Computed values

| compound | method | result |
|---|---|---|
| B hopping along Si²⁺-O-Si³⁺ at a Si(001)/SiO2 interface, model B (across 19: Si-O-Si 148°) at +7.5% strain | PET-MAD (a learned potential) | site energy difference (final site minus initial site) 0.720 eV |
| Σ11(113) CSL boundary in Cu missing the atom with the most free volume and with S in place of the atom with the least (base cell ×2) | LDA (CP2K, on a learned potential's structure, mesh ang: 28, transmission mesh ang: 130) | resistance-area product 0.835 fΩ m² |
| O-covered V(110) prepared by dosing 3 L of O2 at 350 K | kinetic Monte Carlo on PET-MAD (a learned potential) | surface coverage of O atoms 0.54 ML |
| As_Si at the a-Ti0.50Si0.50/Si contact (plane 3, site 4, 4 Si neighbours, sample 26) | r2SCAN (our DFT code, unrelaxed, cells: 4) | bulk-to-site segregation energy -0.25 eV; ΦBn shift -0.303 eV |